Simulation summary

crystal & space group & system & functional & remark & result & experiment \\
\hline
Fe$_3$Ga & Pm$\bar{3}$n, #223 & - & DFT (PBEsol) & - & D(E) averaged from about 0.2 eV below to about 0.2 eV above E$_F$ 0.655 states/eV per atom; spin polarization ratio near the Fermi energy -4.07 %; max. atomic spin moment m$_s$ 2.172 μB & Fe3Ga (Fm-3m): ordered moment 1.5 μB (for Fe, 298 K, site A) \\
HfP$_2$Sb$_2$Zr$_3$ & P3m1, #156 & - & r2SCAN meta-GGA & - & D(E) averaged from about 0.2 eV below to about 0.2 eV above E$_F$ 0.242 states/eV per atom & - \\
Ge$_2$LaTa$_2$ & I4/mmm, #139 & +1.5% biaxial strain in the (100) plane & vdW-DF-cx & - & D(E) averaged from about 0.2 eV below to about 0.2 eV above E$_F$ 0.347 states/eV per atom & - \\
Ca$_2$O$_6$RhRu & C2/m, #12 & - & r2SCAN meta-GGA & doubtful & D(E) averaged from about 0.2 eV below to about 0.2 eV above E$_F$ 0.618 states/eV per atom & - \\
Ag$_4$Mg$_2$Sr & I4/mmm, #139 & +2% uniaxial strain along [110] & DFT (PBEsol) & doubtful & D(E) averaged from about 0.2 eV below to about 0.2 eV above E$_F$ 0.339 states/eV per atom & - \\
CoRu$_3$V$_4$ & P4/mmm, #123 & - & DFT (PBEsol) & - & D(E) averaged from about 0.2 eV below to about 0.2 eV above E$_F$ 1.297 states/eV per atom; spin polarization ratio near the Fermi energy -13.85 %; max. atomic spin moment m$_s$ 0.965 μB & - \\
MgCoIrSn & F-43m & +1.5% biaxial strain in the (110) plane & DFT (PBEsol) & - & D(E) averaged from about 0.2 eV below to about 0.2 eV above E$_F$ 0.465 states/eV per atom; average band velocity magnitude at E$_F$ 4.080 10⁵ m/s; spin polarization ratio near the Fermi energy 42.48 %; max. atomic spin moment m$_s$ 0.406 μB; orbital moment m$_{orb}$ of the most strongly magnetic element 0.009 μB; ΔE vs. the undeformed cell 5.520 meV/atom & - \\
Mn$_3$NbTi$_2$ & P4/mmm, #123 & -1.5% uniaxial strain along [001] & DFT-LDA & - & D(E) averaged from about 0.2 eV below to about 0.2 eV above E$_F$ 0.831 states/eV per atom; ΔE vs. the undeformed cell 3.318 meV/atom; uniaxial stress (tension positive) -5.350 GPa & - \\
Co$_3$MoRu$_4$ & Cmm2, #35 & at 4.5 GPa & OFR2 & - & D(E) averaged from about 0.2 eV below to about 0.2 eV above E$_F$ 1.007 states/eV per atom; spin polarization ratio near the Fermi energy -2.18 %; max. atomic spin moment m$_s$ 0.888 μB & - \\
Co$_3$Ga$_2$Sn$_2$ & R$\bar{3}$m, #166 & - & DFT-LDA & - & D(E) averaged from about 0.2 eV below to about 0.2 eV above E$_F$ 0.408 states/eV per atom & - \\
In$_2$Te$_3$ & P3m1, #156 & - & vdW-DF-C09 & - & D(E) averaged from about 0.2 eV below to about 0.2 eV above E$_F$ 0.427 states/eV per atom; relative energy vs. the F$\bar{4}$3m polymorph 186.4 meV/atom & - \\
Sc4SnSe3 & Cmmm & -2.25% biaxial strain in the (010) plane, other dimensions held & HSE06 hybrid DFT & - & D(E) averaged from about 0.2 eV below to about 0.2 eV above E$_F$ 0.293 states/eV per atom; ΔE vs. the undeformed cell 15.63 meV/atom; ⟨σ$_∥$⟩ (tension positive) -5.565 GPa & - \\